Simulation summary

[hybrid DFT (HSE06)] V2FeBaAgNaO8 (P3m1), +2% equibiaxial strain in (0001), other strain components zero (remark: doubtful: a missing or small moment may come from starting with too little spin, or none): minimum first-shell coordination distance d_min of Fe = 2.023 Å, maximum distance from Fe to its first-shell neighbors = 2.028 Å
[DFT (r2SCAN)] fcc Fe, uniaxial ε_[110] = -1.5%, ε⊥ = 0 (remark: doubtful: the cells may be in different spin or electronic states, so their differences needn't come from the stated change): minimum first-shell coordination distance d_min of Fe = 2.540 Å